Computed values

According to DD-PBE0 on HSE06 geometries, a Sn-for-In substitution next to the O self-interstitial in cubic In2O3 (charge 0, spin 1/2, on the In site with 6 O at a mean 2.19 Å, about C1 symmetry, nucleus: In with 6 O at 2.13 to 2.31 Å, 3.17 Å from the atom with the most spin) (remark: this charge is never the stable one; the isotropic part lacks core polarization) has an indium-115 isotropic HFC constant of -53.6 MHz and an axial hyperfine parameter b for indium-115 (with A∥ = a + 2b) of -1.18 MHz.